r²SCAN predicts that Y2HfSi in P4/mbm has a net spin moment of 0.1 μB/atom. r²SCAN predicts that orthorhombic Si2BAs in C222 has a ΔE_f of -0.1 eV atom⁻¹. r²SCAN+rVV10 predicts that monoclinic Al2S3 in C2/m (NM calculation) has a computed band gap of 2.1 eV. In experiments on Al2S3 (α, P61), the band gap is 4.1 eV (300 K). r²SCAN gives hexagonal TlCu3Ti2S5 in P-6m2 a cell volume per atom of 18 Å³/atom.